First-principles data

[r2SCAN with HSE06 band edges] Li2PdO2 [Immm, #71], hydrogen interstitial defect, growth conditions giving the lowest defect formation energy: formation energy with Fermi level at valence band top (charge +1) = 0.37 eV, formation energy with Fermi level at valence band top (charge 0) = 2.35 eV, formation energy with Fermi level at valence band top (charge -1) = 4.77 eV
[r²SCAN] α-SrCN2 (011), terminated by N over SrC: outer atoms move out from slab middle (N) = -0.30 Å
[r2SCAN+U+rVV10] In2CrTiF8 [P-1], (010) surface, ending in half a plane of In over 2 F: outer atoms move out from slab middle (In) = -0.33 Å
[r²SCAN] MoAs2 (001) [C2/m, #12], terminated by As over Mo: work function = 5.08 eV
[r2SCAN+rVV10] CuP10 (011) [P-1, #2], terminated by P over 3 P, from the bulk band edges: electron affinity = 4.09 eV
[r2SCAN+rVV10] La3As2 [R-3m]: calculated band gap = 0.00 eV
[r2SCAN+rVV10] NbBi [Pmma, #51]: layer spacing in the crystal = 7.79 Å, shortest contact between layers = 3.60 Å
[r2SCAN with HSE06 band edges] Ag2HgSiS4 [Pmn2_1, #31], substitutional aluminum impurity at the silicon site (remark: further charges may be stable): unpaired electrons (charge 0) = 1, unpaired electrons (charge -1) = 0.00
[r2SCAN+rVV10] Cu2GeTe3 [Imm2, #44]: formation energy = -0.10 eV per atom [experiment: Cu2GeTe3 (phase not stated): formation enthalpy -92 kJ/mol (298 K, EMF)]
[r2SCAN+rVV10] ordered Hg0.25Zn0.75Se (010) [Pmn2_1, #31], terminated by HgZnSe over Se: surface energy = 0.41 J/m²
[r2SCAN+U] Bi3FeO6 (100) [Cmc2_1, #36], terminated by Bi over O: tensile surface stress averaged over directions = 1.2 N/m
[r2SCAN with HSE06 band edges] BaSr4Au2O8 [I4/mmm, #139], oxygen self-interstitial, growth conditions giving the lowest defect formation energy: formation energy with Fermi level in mid gap = 1.22 eV
[r²SCAN] PdGa5 (001) [I4/mcm, #140], terminated by 2 Ga over Pd: work function = 4.31 eV
[r²SCAN] ScPtP (001) [Pnma, #62], terminated by Pt over P: tensile surface stress averaged over directions = 1.5 N/m
[HSE] KNaLaNbO5 [P4/nmm], Na vacancy: transition level above valence band (+3/+2) = 0.82 eV, transition level below conduction band (+3/+2) = 4.24 eV
[HSE] MgB2S4O16 (001) [C2/c, #15], terminated by O over SO, from the bulk band edges: ionization potential = 10.63 eV
[DD-RSH-CAM] Al2Te5 [C2/m, #12], tellurium vacancy, Wyck. 4i, x/a = 0.41, y/b = 0, z/c = 0.12: transition level above valence band (0/-2) = 1.01 eV, transition level below conduction band (0/-2) = 0.46 eV
[HSE] Y6MoO12 [R-3, #148], substitutional carbon impurity at the oxygen site, 18f site at (0.03, 0.22, 0.4): emission width at 300 K (hole capture at charge +3) = 0.66 eV
[r2SCAN+rVV10 with HSE06 band edges] chalcopyrite CdGeAs2 [I-42d, #122], substitutional lithium impurity at the cadmium site, growth conditions giving the lowest defect formation energy: formation energy with Fermi level in mid gap = 0.51 eV
[r²SCAN] Mg3Ta6O11 [P-3m1, #164]: energy above hull = 6 meV/atom, cohesive energy = 6.89 eV/atom, density = 9.38 g/cm³, formation energy with spin-orbit coupling = -2.675 eV/atom
[r²SCAN] YAg (100) [Pm-3m, #221], terminated by half a layer of Ag over Y: tensile surface stress averaged over directions = 0.6 N/m
[HSE] CuInSiS4 [I-4], interstitial H: transition level above valence band (+1/-1) = 1.97 eV, transition level below conduction band (+1/-1) = 0.75 eV
[r2SCAN+rVV10 with HSE06 band edges] sulvanite-type Cu3VTe4 [P-43m], Sb on Te's site, in the growth that favours it most: formation energy with Fermi level at valence band top (charge 0) = 1.35 eV, formation energy with Fermi level at valence band top (charge -1) = 1.52 eV
[r2SCAN+rVV10 with HSE06 band edges] Tb2SiCl2 [P-3m1, #164], substitutional nitrogen impurity at the silicon site (remark: 4f levels left out): transition level above valence band (+1/0) = 0.18 eV, transition level below conduction band (+1/0) = 0.01 eV